{"compound": "zircon-type ZrSiO₄", "system": "nearest-neighbor F_O–Va_Zr pair, ground-state structure at each charge state q", "method": "hybrid DFT (HSE06)", "remark": "not checked against measurements", "hydrostatic strain-induced shift in formation energy for charge state q = -1 at ΔV/V = -1.5%, with EF at the valence band maximum [meV]": 88, "hydrostatic strain-induced shift in formation energy for charge state q = -1 at ΔV/V = +1.5%, with EF at the valence band maximum [meV]": -142, "change in defect formation energy at -2% biaxial strain in the (001) plane for charge state -1, with the Fermi level at the VBM [meV]": -74, "change in defect formation energy at +2% biaxial strain in the (001) plane for charge state -1, with the Fermi level at the VBM [meV]": -229, "change in defect formation energy at -1% strain under uniaxial stress along [100] for charge state -1, most favorable orientation, Fermi level at the VBM [meV]": -61, "change in defect formation energy at +1% strain under uniaxial stress along [100] for charge state -1, most favorable orientation, Fermi level at the VBM [meV]": -98}
{"compound": "alpha-quartz SiO₂", "space_group": "No. 154", "system": "nearest-neighbor Ga_Si–P_Si pair, ground-state structure at each charge state q", "method": "hybrid DFT (HSE06)", "remark": "the supercell may bias an open shell's anisotropy; not checked against measurements", "hydrostatic strain-induced shift in formation energy for charge state q = +1 at ΔV/V = -1.5%, with EF at the valence band maximum [meV]": -2, "hydrostatic strain-induced shift in formation energy for charge state q = +1 at ΔV/V = +1.5%, with EF at the valence band maximum [meV]": 6, "change in defect formation energy at -2% biaxial strain in the (001) plane for charge state +1, with the Fermi level at the VBM [meV]": -10, "change in defect formation energy at +2% biaxial strain in the (001) plane for charge state +1, with the Fermi level at the VBM [meV]": -4, "change in defect formation energy at -1% strain under uniaxial stress along [100] for charge state +1, most favorable orientation, Fermi level at the VBM [meV]": -30, "change in defect formation energy at +1% strain under uniaxial stress along [100] for charge state +1, most favorable orientation, Fermi level at the VBM [meV]": -23}
{"compound": "Nb", "space_group": "No. 229", "system": "point defect Ta_Nb", "method": "DFT-PBEsol", "remark": "this method makes the host too soft in shear; a doubtful electronic state; this method missed its lab check", "formation energy change ΔE_form for a -1.5% hydrostatic change in cell volume [meV]": 3, "formation energy change ΔE_form for a +1.5% hydrostatic change in cell volume [meV]": -2, "strain-induced change in formation energy, (110) biaxial strain of -2% [meV]": 13, "strain-induced change in formation energy, (110) biaxial strain of +2% [meV]": 8, "strain-induced shift in formation energy, uniaxial stress along [100], ε = -1% [meV]": 1, "strain-induced shift in formation energy, uniaxial stress along [100], ε = +1% [meV]": 0}
{"compound": "monoclinic HfO2", "space_group": "P21/c", "system": "Si on Hf's site next to Ti on Hf's site, in its lowest form at each charge", "method": "hybrid DFT (HSE06)", "remark": "not checked against measurements", "hydrostatic strain-induced shift in formation energy for charge state q = 0 at ΔV/V = -1.5% [meV]": -89, "hydrostatic strain-induced shift in formation energy for charge state q = 0 at ΔV/V = +1.5% [meV]": 84, "E_form(ε_biax = +2%) − E_form(ε_biax = 0), (001) plane, q = 0 [meV]": 224, "change in defect formation energy at -1% strain under uniaxial stress along [100], charge state 0 [meV]": -4, "change in defect formation energy at +1% strain under uniaxial stress along [100], charge state 0 [meV]": -1}
{"compound": "diamond cubic Si", "space_group": "No. 227", "system": "nearest-neighbor Se_Si–Zn_Si pair, ground-state structure at each charge state q", "method": "hybrid DFT (HSE06)", "hydrostatic strain-induced shift in formation energy for charge state q = 0 at ΔV/V = -1.5% [meV]": 58, "hydrostatic strain-induced shift in formation energy for charge state q = 0 at ΔV/V = +1.5% [meV]": -61, "strain-induced change in formation energy of the defect in charge state 0, most favourable orientation, (001) biaxial strain of -2% [meV]": 82, "strain-induced change in formation energy of the defect in charge state 0, most favourable orientation, (001) biaxial strain of +2% [meV]": -118, "strain-induced shift in formation energy for the lowest-energy defect orientation, uniaxial stress along [110], -1% strain, q = 0 [meV]": 18, "strain-induced shift in formation energy for the lowest-energy defect orientation, uniaxial stress along [110], +1% strain, q = 0 [meV]": -28}
{"compound": "diamond (C)", "system": "nearest-neighbor Al_C–S_C pair, ground-state structure at each charge state q", "method": "hybrid DFT (HSE06)", "hydrostatic strain-induced shift in formation energy for charge state q = 0 at ΔV/V = -1.5% [meV]": 796, "hydrostatic strain-induced shift in formation energy for charge state q = 0 at ΔV/V = +1.5% [meV]": -782, "strain-induced change in formation energy of the defect in charge state 0, most favourable orientation, (001) biaxial strain of -2% [meV]": 1703, "strain-induced change in formation energy of the defect in charge state 0, most favourable orientation, (001) biaxial strain of +2% [meV]": -2129, "strain-induced shift in formation energy for the lowest-energy defect orientation, uniaxial stress along [110], -1% strain, q = 0 [meV]": 350, "strain-induced shift in formation energy for the lowest-energy defect orientation, uniaxial stress along [110], +1% strain, q = 0 [meV]": -712}
{"compound": "diamond-cubic Ge", "space_group": "Fd-3m", "system": "S on Ge's site next to Sn on Ge's site, in its lowest form at each charge", "method": "hybrid DFT (HSE06)", "hydrostatic strain-induced shift in formation energy for charge state q = +1 at ΔV/V = -1.5%, with EF at the valence band maximum [meV]": 101, "hydrostatic strain-induced shift in formation energy for charge state q = +1 at ΔV/V = +1.5%, with EF at the valence band maximum [meV]": -100, "ΔEf at -2% biaxial strain in the (001) plane, lowest-energy defect orientation, q = +1, EF = E_VBM [meV]": 241, "ΔEf at +2% biaxial strain in the (001) plane, lowest-energy defect orientation, q = +1, EF = E_VBM [meV]": -22, "change in defect formation energy at -1% strain under uniaxial stress along [110] for charge state +1, most favorable orientation, Fermi level at the VBM [meV]": 91, "change in defect formation energy at +1% strain under uniaxial stress along [110] for charge state +1, most favorable orientation, Fermi level at the VBM [meV]": -23}
{"compound": "ordered Hf₀.₅Zr₀.₅O₂", "space_group": "No. 7", "system": "nearest-neighbor Sr_Hf–Ti_Hf pair, chemically ordered alloy, most stable configuration at every charge state", "method": "hybrid DFT (HSE06)", "remark": "not checked against measurements", "hydrostatic strain-induced shift in formation energy for charge state q = -2 at ΔV/V = -1.5%, with EF at the valence band maximum [meV]": 236, "hydrostatic strain-induced shift in formation energy for charge state q = -2 at ΔV/V = +1.5%, with EF at the valence band maximum [meV]": -244, "change in defect formation energy at -2% biaxial strain in the (001) plane for charge state -2, with the Fermi level at the VBM [meV]": 297, "change in defect formation energy at +2% biaxial strain in the (001) plane for charge state -2, with the Fermi level at the VBM [meV]": -425, "ΔEf (q = -2, EF = E_VBM) at -1% strain under uniaxial stress along [100] [meV]": 30, "ΔEf (q = -2, EF = E_VBM) at +1% strain under uniaxial stress along [100] [meV]": -45}
{"compound": "wurtzite GaN", "space_group": "P63mc", "system": "Cd on Ga's site next to Zn on Ga's site, in its lowest form at each charge", "method": "hybrid DFT (HSE06)", "remark": "the pair may not be bound; not checked against measurements", "hydrostatic strain-induced shift in formation energy for charge state q = -2 at ΔV/V = -1.5%, with EF at the valence band maximum [meV]": 212, "hydrostatic strain-induced shift in formation energy for charge state q = -2 at ΔV/V = +1.5%, with EF at the valence band maximum [meV]": -209, "change in defect formation energy at -2% biaxial strain in the (001) plane for charge state -2, with the Fermi level at the VBM [meV]": 299, "change in defect formation energy at +2% biaxial strain in the (001) plane for charge state -2, with the Fermi level at the VBM [meV]": -623, "change in defect formation energy at -1% strain under uniaxial stress along [100] for charge state -2, most favorable orientation, Fermi level at the VBM [meV]": -25, "change in defect formation energy at +1% strain under uniaxial stress along [100] for charge state -2, most favorable orientation, Fermi level at the VBM [meV]": -133}
{"compound": "theta-Al₂O₃", "system": "nearest-neighbor Mg_Al–N_O pair, ground-state structure at each charge state q", "method": "hybrid DFT (HSE06)", "remark": "the pair may not be bound; the supercell may bias an open shell's anisotropy; not checked against measurements", "hydrostatic strain-induced shift in formation energy for charge state q = -1 at ΔV/V = -1.5%, with EF at the valence band maximum [meV]": 150, "hydrostatic strain-induced shift in formation energy for charge state q = -1 at ΔV/V = +1.5%, with EF at the valence band maximum [meV]": -149, "change in defect formation energy at -2% biaxial strain in the (001) plane for charge state -1, with the Fermi level at the VBM [meV]": 368, "change in defect formation energy at +2% biaxial strain in the (001) plane for charge state -1, with the Fermi level at the VBM [meV]": -411, "ΔEf (q = -1, EF = E_VBM) at -1% strain under uniaxial stress along [100] [meV]": 43, "ΔEf (q = -1, EF = E_VBM) at +1% strain under uniaxial stress along [100] [meV]": -45}
{"compound": "cubic Y₂O₃", "system": "nearest-neighbor Ca_Y–Si_Y pair, ground-state structure at each charge state q", "method": "hybrid DFT (HSE06)", "remark": "the supercell may bias an open shell's anisotropy; not checked against measurements", "hydrostatic strain-induced shift in formation energy for charge state q = +1 at ΔV/V = -1.5%, with EF at the valence band maximum [meV]": -120, "hydrostatic strain-induced shift in formation energy for charge state q = +1 at ΔV/V = +1.5%, with EF at the valence band maximum [meV]": 101, "ΔEf at -2% biaxial strain in the (001) plane, lowest-energy defect orientation, q = +1, EF = E_VBM [meV]": -255, "ΔEf at +2% biaxial strain in the (001) plane, lowest-energy defect orientation, q = +1, EF = E_VBM [meV]": 81, "change in defect formation energy at -1% strain under uniaxial stress along [110] for charge state +1, most favorable orientation, Fermi level at the VBM [meV]": -64, "change in defect formation energy at +1% strain under uniaxial stress along [110] for charge state +1, most favorable orientation, Fermi level at the VBM [meV]": 10}
{"compound": "bixbyite In2O3", "space_group": "Ia-3", "system": "Mo on In's site next to a vacancy of In, in its lowest form at each charge", "method": "hybrid DFT (HSE06)", "remark": "not checked against measurements", "hydrostatic strain-induced shift in formation energy for charge state q = 0 at ΔV/V = -1.5% [meV]": -9, "hydrostatic strain-induced shift in formation energy for charge state q = 0 at ΔV/V = +1.5% [meV]": -14, "strain-induced change in formation energy of the defect in charge state 0, most favourable orientation, (001) biaxial strain of -2% [meV]": -115, "strain-induced change in formation energy of the defect in charge state 0, most favourable orientation, (001) biaxial strain of +2% [meV]": -150, "strain-induced shift in formation energy for the lowest-energy defect orientation, uniaxial stress along [110], -1% strain, q = 0 [meV]": -36, "strain-induced shift in formation energy for the lowest-energy defect orientation, uniaxial stress along [110], +1% strain, q = 0 [meV]": -24}
{"compound": "zinc-blende GaP", "space_group": "F-43m", "system": "Mg on Ga's site, in its lowest form at each charge", "method": "hybrid DFT (HSE06)", "remark": "not checked against measurements", "hydrostatic strain-induced shift in formation energy for charge state q = -1 at ΔV/V = -1.5%, with EF at the valence band maximum [meV]": 57, "hydrostatic strain-induced shift in formation energy for charge state q = -1 at ΔV/V = +1.5%, with EF at the valence band maximum [meV]": -57, "change in defect formation energy at -2% biaxial strain in the (001) plane for charge state -1, with the Fermi level at the VBM [meV]": -5, "change in defect formation energy at +2% biaxial strain in the (001) plane for charge state -1, with the Fermi level at the VBM [meV]": -233, "ΔEf (q = -1, EF = E_VBM) at -1% strain under uniaxial stress along [110] [meV]": -40, "ΔEf (q = -1, EF = E_VBM) at +1% strain under uniaxial stress along [110] [meV]": -56}
{"compound": "B4 ZnO", "system": "nearest-neighbor Ag_Zn–S_O pair, ground-state structure at each charge state q", "method": "hybrid DFT (HSE06)", "remark": "not checked against measurements", "hydrostatic strain-induced shift in formation energy for charge state q = +3 at ΔV/V = -1.5%, with EF at the valence band maximum [meV]": 390, "hydrostatic strain-induced shift in formation energy for charge state q = +3 at ΔV/V = +1.5%, with EF at the valence band maximum [meV]": -403, "change in defect formation energy at -2% biaxial strain in the (001) plane for charge state +3, with the Fermi level at the VBM [meV]": 684, "change in defect formation energy at +2% biaxial strain in the (001) plane for charge state +3, with the Fermi level at the VBM [meV]": -790, "change in defect formation energy at -1% strain under uniaxial stress along [100] for charge state +3, most favorable orientation, Fermi level at the VBM [meV]": 119, "change in defect formation energy at +1% strain under uniaxial stress along [100] for charge state +3, most favorable orientation, Fermi level at the VBM [meV]": -91}
{"compound": "zinc-blende Si₀.₅Ge₀.₅", "system": "point defect Au_Si, chemically ordered alloy, most stable configuration at every charge state", "method": "hybrid DFT (HSE06)", "remark": "the spin is unsure; not checked against measurements", "hydrostatic strain-induced shift in formation energy for charge state q = 0 at ΔV/V = -1.5% [meV]": 41, "hydrostatic strain-induced shift in formation energy for charge state q = 0 at ΔV/V = +1.5% [meV]": -42, "strain-induced change in formation energy of the defect in charge state 0, most favourable orientation, (001) biaxial strain of -2% [meV]": -194, "strain-induced change in formation energy of the defect in charge state 0, most favourable orientation, (001) biaxial strain of +2% [meV]": -299, "strain-induced shift in formation energy for the lowest-energy defect orientation, uniaxial stress along [110], +1% strain, q = 0 [meV]": -114}
{"compound": "zinc-blende GaAs", "space_group": "No. 216", "system": "point defect Taᵢ, ground-state structure at each charge state q", "method": "hybrid DFT (HSE06)", "hydrostatic strain-induced shift in formation energy for charge state q = +1 at ΔV/V = -1.5%, with EF at the valence band maximum [meV]": 95, "hydrostatic strain-induced shift in formation energy for charge state q = +1 at ΔV/V = +1.5%, with EF at the valence band maximum [meV]": -90, "ΔEf at -2% biaxial strain in the (001) plane, lowest-energy defect orientation, q = +1, EF = E_VBM [meV]": 188, "ΔEf at +2% biaxial strain in the (001) plane, lowest-energy defect orientation, q = +1, EF = E_VBM [meV]": -27, "change in defect formation energy at -1% strain under uniaxial stress along [110] for charge state +1, most favorable orientation, Fermi level at the VBM [meV]": 78, "change in defect formation energy at +1% strain under uniaxial stress along [110] for charge state +1, most favorable orientation, Fermi level at the VBM [meV]": -14}